r²SCAN predicts that a (110) slab of BNbO4 (No. 216) (film thickness 13.4 Å) has a CBM depth below vacuum of 4.74 eV.
PBEsol+D3(BJ)+SOC predicts that an ultrathin sheet of WSTe (No. 160) (2-layer slab) (remark: doubtful) has a CBM depth below vacuum of 3.21 eV.
HISS gives a neutral Sc-on-Bi antisite in a sheet of ScBiTe3 (35-atom cell) (remark: doubtful) a CBM depth below vacuum of 4.76 eV.
GGA-PBEsol predicts that a (11-20) slab of CsRb4I5 (No. 166) (film thickness 7.8 Å) has a CBM depth below vacuum of 1.80 eV.
N12-SX gives the (010) surface of Mg2ZnO3 (Cmmm) (12.7 Å film) a CBM depth below vacuum of 1.88 eV.
HISS predicts that the (100) surface of AlBP2 (Pmn21) (5.2 Å film) has a CBM depth below vacuum of 4.63 eV.
HSE predicts that a (010) slab of ZrO2 (No. 12) (film thickness 16.3 Å) has a CBM depth below vacuum of 2.09 eV. In experiments on ZrO2 (phase not stated), the electron affinity is 2.5 eV.
PBEsol+D3(BJ) gives the (001) surface of MgZnO2 (I41/amd) (10.6 Å film) a CBM depth below vacuum of 3.10 eV.
LDA gives a (100) slab of Cs2TlVSe4 (No. 121) (film thickness 12.7 Å) a CBM depth below vacuum of 4.02 eV.
r2SCAN+SOC gives the (010) surface of B5P2AsSb2 (Imm2) (3.4 Å film) a CBM depth below vacuum of 3.99 eV.
HSE03 predicts that the (11-20) surface of FrK2H3 (P-3m1) (8.3 Å film) has a CBM depth below vacuum of 0.85 eV.
r²SCAN predicts that a (100) slab of Al2MoO6 (No. 136) (film thickness 9.0 Å) has a CBM depth below vacuum of 6.74 eV.
HLE17 predicts that the (110) surface of InGaSb2 (Pmn21) (8.7 Å film) has a CBM depth below vacuum of 4.95 eV.
WC gives the (100) surface of ScSbTe (I4/mmm) (4.1 Å film) a CBM depth below vacuum of 4.14 eV.
v2-sregTM gives the (11-20) surface of GaAl3N3As (P3m1) (8.2 Å film) a CBM depth below vacuum of 3.88 eV.
r2SCAN+rVV10 predicts that an ultrathin sheet of Nb2W2O11 (No. 166) (2-layer slab) has a CBM depth below vacuum of 6.51 eV.
LDA gives a (001) slab of KLiCu2Cl4 (No. 23) (film thickness 4.0 Å) a CBM depth below vacuum of 2.84 eV.
GGA-PBEsol predicts that a (11-20) slab of AlGeP (No. 156) (film thickness 3.9 Å) has a CBM depth below vacuum of 4.23 eV.
SCAN+rVV10 gives a sheet of AsP3 (Pm) (3 layers) (remark: doubtful) a CBM depth below vacuum of 4.14 eV.
GGA-PBEsol predicts that a (010) slab of laurionite-type BaHOCl (film thickness 4.8 Å) has a CBM depth below vacuum of 1.36 eV.
r2SCAN-L gives an ultrathin sheet of Cu2TeCl6 a CBM depth below vacuum of 4.42 eV.
HISS predicts that a (100) slab of perovskite InCrO3 (film thickness 8.0 Å) (remark: not the ground state) has a CBM depth below vacuum of 4.05 eV.
HSE gives a (11-20) slab of In2Ga2N3As (No. 156) (film thickness 3.5 Å) a CBM depth below vacuum of 3.35 eV.
r²SCAN gives a (010) slab of Si2GeSn (No. 42) (14.5 Å thick hydrogen-passivated film) a CBM depth below vacuum of 3.81 eV.